Computed values

Li2Mg3F8 (Cmce) / DFT (r2SCAN) / CBM effective mass: 0.61 m_0
monoclinic Cs₂H₆TeO₆Cl₂ (P2₁/c, no. 14) / DFT (r2SCAN) / CBM effective mass: 0.92 m_0
orthorhombic ZnCO₃ (Pnma, no. 62) / DFT (r2SCAN) / CBM effective mass: 1.50 m_0
orthorhombic RbK₂AgBr₄ (rubidium potassium silver bromide) (Cmcm, no. 63) / r2SCAN+rVV10 / CBM effective mass: 0.44 m_0
orthorhombic CdTiO₃ (cadmium titanium oxide) (Pmc2₁, no. 26) / DFT (r2SCAN) / CBM effective mass: 1.30 m_0
rhombohedral Ca₂CdIrO₆ (calcium cadmium iridium oxide) (R3̄, no. 148) / DFT (r2SCAN) / CBM effective mass: 2.60 m_0
hexagonal Ba₅Mn₃O₁₂F (P6₃/m, no. 176) / r2SCAN+U / CBM effective mass: 13.00 m_0
monoclinic Dy₂Hf₂Mo₇O₂₈ (dysprosium hafnium molybdenum oxide) (C2/c, no. 15) / DFT (r2SCAN) / CBM effective mass: 4.20 m_0
trigonal Ba₃MgRu₂O₉ (barium magnesium ruthenium oxide) (P3̄m1, no. 164) / DFT (r2SCAN) / CBM effective mass: 2.40 m_0
orthorhombic LiLaPaN₃ (lithium lanthanum protactinium nitride) (Cmcm, no. 63) / DFT (r2SCAN) / CBM effective mass: 0.91 m_0
monoclinic Rb₃YNp₂Te₆ (rubidium yttrium neptunium telluride) (C2/m, no. 12) / r2SCAN+rVV10 / CBM effective mass: 0.58 m_0
rhombohedral CsZn₂UCl₈ (cesium zinc uranium chloride) (R3̄, no. 148) / r2SCAN+U / CBM effective mass: 2.40 m_0
orthorhombic KCdPO₄ (Cmcm, no. 63) / DFT (r2SCAN) / CBM effective mass: 0.43 m_0
Sc2Se3 (C2/m) / DFT (r2SCAN) / CBM effective mass: 0.47 m_0
cubic CsSrCl3 (Pm-3m) / r2SCAN+rVV10 / CBM effective mass: 0.42 m_0
Ba6Fe25S27 (P-4m2) / DFT (r2SCAN) / CBM effective mass: 2.90 m_0
tetragonal Bi₂O₂S (I4/mmm, no. 139) / DFT (r2SCAN) / CBM effective mass: 0.22 m_0
orthorhombic Na₂PtO₃ (sodium platinum oxide) (Fddd, no. 70) / DFT (r2SCAN) / CBM effective mass: 2.00 m_0
Ca3Cr2H12 (P-3m1) / DFT (r2SCAN) / CBM effective mass: 5.10 m_0
orthorhombic LaBSe₃ (Pna2₁, no. 33) / DFT (r2SCAN) / CBM effective mass: 2.70 m_0
RbLiO (Pnma) / DFT (r2SCAN) / CBM effective mass: 0.43 m_0
monoclinic La₄N₂TeSe₂ (C2/m, no. 12) / r2SCAN+rVV10 / CBM effective mass: 0.70 m_0
KFeSe2 (C2/c) / r2SCAN+rVV10 / CBM effective mass: 4.50 m_0
rhombohedral Sr₇Zr(BO₃)₆ (R3̄, no. 148) / DFT (r2SCAN) / CBM effective mass: 2.30 m_0